Computed values

Task: estimate the transition-state theory on HSE06-D3(BJ)//r²SCAN+rVV10 result for the etch step (*O)SiF3 + H2O(g) + H2O(g) → *OH + H2O(g) + SiF3(OH)(g) (H2O breaking the last Si-O back bond, with a second H2O as the proton's relay; once the site has reacted with 2 HF) on amorphous SiO2 with 4.1 OH per nm² (at the Si that starts bonded to F at 1.56, F at 1.57, F at 1.57 and O at 1.60 Å, whose 1.60 Å bond breaks, 1.45 nm² cell) (remark: r2SCAN+rVV10 missed its lab check on barriers; one patch of a glass that a learned potential made; one site of one small amorphous model; the products lie above the transition state; the surface is metastable, as it has a lower form).
Answer: log10 of the rate constant in s⁻¹ for reaction from the adsorbed state at 25 °C 2.3, log10 of the rate constant in s⁻¹ for reaction from the adsorbed state at 250 °C 7.4 and log10 of the rate constant in s⁻¹ for reaction from the adsorbed state at 600 °C 10.2

Q: What does transition-state theory on r²SCAN+rVV10 give for the reaction Ge2H6(g) → GeH3* + GeH3* (dissociative adsorption; the two halves go to facing atoms of two dimer rows) at whichever two nearby dimer atoms give the lowest path (bare Si and bare Si) on Si(001)-2×1, clean, simulated with four surface dimers per cell (1.18 nm² cell) (remark: this method missed its lab check on barriers; a spin crossing wasn't calculated; a state with two lone dangling bonds may have a lower, spin-polarized form)?
A: The log10 of the rate constant in s⁻¹ from the adsorbed state at 800 °C is 9.8 and the log10 of the rate constant in s⁻¹ from the adsorbed state at 1000 °C is 10.3.

Task: estimate the transition-state theory on RPBE//r²SCAN+rVV10 result for the etch step (*Si)SiH3 + *Ge-H → *Si + *Ge + SiH4(g) (SiH4 leaving, with a neighbour's H; once the site has reacted with 2 H2) on (100) surface of Si0.5Ge0.5 in the 2×1 reconstruction with one H at each end of every dimer (at the Si that starts bonded to H at 1.48, H at 1.48, H at 1.49 and Si at 2.35 Å, whose 2.35 Å bond breaks, 1.22 nm² cell) (remark: r2SCAN+rVV10 missed its lab check on barriers; one random arrangement of the alloy).
Answer: log (base 10) of the elementary rate constant for barrier crossing, in 1/s, at a temperature of 25 °C -7.2, log (base 10) of the elementary rate constant for barrier crossing, in 1/s, at a temperature of 250 °C 2.2 and log (base 10) of the elementary rate constant for barrier crossing, in 1/s, at a temperature of 600 °C 7.2